Calculated properties

When La4Au3Cu in Pmm2 is calculated with DFT (PBEsol), the density of states within about 0.2 eV of the Fermi level is 0.810 states/eV per atom.
We ran r2SCAN meta-GGA on rhombohedral HfNb2WC3 in R3m, rhombohedral (P = 1.5 GPa) and found that its density of states within about 0.2 eV of the Fermi level is 0.348 states/eV per atom.
When tetragonal Hf8Zn in I4/mmm, tetragonal (P = 1 GPa) is calculated with r2SCAN meta-GGA, the density of states within about 0.2 eV of the Fermi level is 0.874 states/eV per atom.
When monoclinic RuPtNi4 in C2/m, monoclinic is calculated with DFT (PBEsol), the density of states within about 0.2 eV of the Fermi level is 1.859 states/eV per atom.